Computed values

[DFT-LDA] WTe2 (Pmn21), sheet, 2 layers (remark: doubtful: the average over energy may be far from the value at the Fermi level itself, and can even change the other way): density of states N(E) averaged over approximately EF ± 0.2 eV = 0.200 states/eV per atom
[GGA-PBE] PtPb4 (Ccce), (001) facet, d_slab = 6.7 Å (remark: doubtful): density of states N(E) averaged over approximately EF ± 0.2 eV = 0.636 states/eV per atom
[DFT-LDA] Au (gold), (111) surface slab, approx. thickness 7 Å, Ag instead of the outermost Au: density of states N(E) averaged over approximately EF ± 0.2 eV = 0.315 states/eV per atom
[PBE+D3(BJ)] ScNbPS2 (R3m): density of states N(E) averaged over approximately EF ± 0.2 eV = 0.451 states/eV per atom
[DFT-LDA] PtNiGeSi (P2_1/m), (010) facet, d_slab = 7.1 Å: density of states N(E) averaged over approximately EF ± 0.2 eV = 0.537 states/eV per atom
[GGA-PBE] Ta3CN2 (Amm2), (010) surface, 18.4 Å film: density of states N(E) averaged over approximately EF ± 0.2 eV = 0.349 states/eV per atom
[GGA-PBE] TiNbRu4Al2 (R-3m): density of states N(E) averaged over approximately EF ± 0.2 eV = 0.563 states/eV per atom, G_VRH = 102.5 GPa, isotropic Young's modulus in the Voigt–Reuss–Hill (VRH) scheme = 266.1 GPa, elastic stiffness coefficient c11 = 355.7 GPa, elastic stiffness coefficient c12 = 151.3 GPa, elastic stiffness coefficient c13 = 150.9 GPa
[GGA-PBEsol] ordered Zr0.5Ti0.5Si (Pmc2_1): density of states N(E) averaged over approximately EF ± 0.2 eV = 0.305 states/eV per atom
[GGA-PBEsol] HfPtSe3Te (Pm), two-dimensional (2D) nanosheet, 2-layer (remark: doubtful): density of states N(E) averaged over approximately EF ± 0.2 eV = 0.152 states/eV per atom
[r²SCAN] MoGe (P6/mmm), (10-10) facet, d_slab = 15.6 Å: density of states N(E) averaged over approximately EF ± 0.2 eV = 0.580 states/eV per atom
[PBE+D3(BJ)] InCu3O2 (R-3m) (remark: doubtful): density of states N(E) averaged over approximately EF ± 0.2 eV = 0.052 states/eV per atom
[optB88-vdW] HfZrCN (P3m1): density of states N(E) averaged over approximately EF ± 0.2 eV = 0.317 states/eV per atom, mean Fermi speed = 5.080 10⁵ m/s
[RPBE] Al (aluminum), (311) surface slab, approx. thickness 11 Å, Ti instead of the outermost Al (remark: doubtful): density of states N(E) averaged over approximately EF ± 0.2 eV = 0.836 states/eV per atom
[PW91] TaNbN (P3m1): density of states N(E) averaged over approximately EF ± 0.2 eV = 0.379 states/eV per atom, mean Fermi speed = 6.395 10⁵ m/s
[GGA-PBE] HfTiVN3 (P3m1) (remark: doubtful): density of states N(E) averaged over approximately EF ± 0.2 eV = 0.514 states/eV per atom, G_VRH = 162.3 GPa, isotropic Young's modulus in the Voigt–Reuss–Hill (VRH) scheme = 404.9 GPa, elastic stiffness coefficient c11 = 460.9 GPa, elastic stiffness coefficient c12 = 139.0 GPa, elastic stiffness coefficient c13 = 189.9 GPa
[DFT-LDA] TaAsCl (R3m), two-dimensional (2D) nanosheet, 3-layer: density of states N(E) averaged over approximately EF ± 0.2 eV = 0.516 states/eV per atom